Crystal  Case  Functional  Remark  Result
freestanding (110)-oriented Hf$_{0.5}$Zr$_{0.5}$O$_{2}$ thin film 8 cation layers thick, cut from the ferroelectric orthorhombic Pca2_1 phase  polar axis c, Hf and Zr in alternate planes, with 1 × (O replaced by NH) on each face per 37 Å² cell  LDA on r²SCAN+rVV10 geometries  not checked against measurements; sensitive to the arrangement of H  absolute electrostatic potential energy difference between the vacuum regions on either side of the slab 0.01 eV
free-standing ($\bar{1}$11) slab of monoclinic (P21/c) HfO$_{2}$ with 5 cation layers  with 4 H2O taken up on each face per 44 Å² cell  r²SCAN+rVV10  not checked against measurements; some molecules are loosely bound and turn easily; sensitive to the arrangement of H  absolute electrostatic potential energy difference between the vacuum regions on either side of the slab 0.06 eV; change in ionization potential relative to the bare film (from the bulk VBM, averaged over both surfaces) -1.83 eV
freestanding (010)-oriented ZrO$_{2}$ thin film 6 cation layers thick, cut from the ferroelectric orthorhombic Pca2_1 phase  polar axis c, with 1 × (O replaced by NH) on each face per 27 Å² cell  HSE06 on r²SCAN+rVV10 geometries  not checked against measurements; sensitive to the arrangement of H  absolute electrostatic potential energy difference between the vacuum regions on either side of the slab 0.00 eV; change in ionization potential relative to the bare film (from the bulk VBM, averaged over both surfaces) -0.85 eV